We ran r²SCAN on η-Nb₄Ni₂C and found that its ρ is 8.40 g/cm^3, its ΔE vs. competing phases is -20 meV atom⁻¹, its cohesive energy per atom is 6.49 eV per atom and its electronic density of states at the Fermi level N(EF) is 1.04 per eV per atom.
We ran r²SCAN on tetragonal Cs₂PbZnO₄ (I4̄) and found that its ρ is 6.19 g/cm^3, its ΔE vs. competing phases is 48 meV atom⁻¹ and its cohesive energy per atom is 3.50 eV per atom.
When tetragonal LaGa₃O₆ (I4₁/acd) is calculated with r²SCAN, the ρ is 6.05 g/cm^3, the ΔE vs. competing phases is 109 meV atom⁻¹ and the cohesive energy per atom is 5.37 eV per atom.
When GeSiS (C222) is calculated with r2SCAN+rVV10, the ρ is 3.24 g/cm^3, the ΔE vs. competing phases is 48 meV atom⁻¹, the cohesive energy per atom is 4.31 eV per atom and the electronic density of states at the Fermi level N(EF) is 0.02 per eV per atom.
We ran r2SCAN+rVV10 on monoclinic MoSn₃As₆ (P2₁) (spin polarisation off) and found that its ρ is 6.94 g/cm^3, its cohesive energy per atom is 3.55 eV per atom and its electronic density of states at the Fermi level N(EF) is 0.289 per eV per atom.
We ran r²SCAN on monoclinic AuAlWO₆ (P2₁/m) and found that its ρ is 7.28 g/cm^3, its ΔE vs. competing phases is 63 meV atom⁻¹ and its cohesive energy per atom is 5.48 eV per atom.
When monoclinic La₂FeMoO₆ (P2₁/c) is calculated with HSE06, the ρ is 6.85 g/cm^3.
When monoclinic SrBi₂NiSe₅ (P2₁/m) is calculated with r²SCAN, the ρ is 6.25 g/cm^3, the ΔE vs. competing phases is 51 meV atom⁻¹, the cohesive energy per atom is 3.42 eV per atom and the electronic density of states at the Fermi level N(EF) is 0.15 per eV per atom.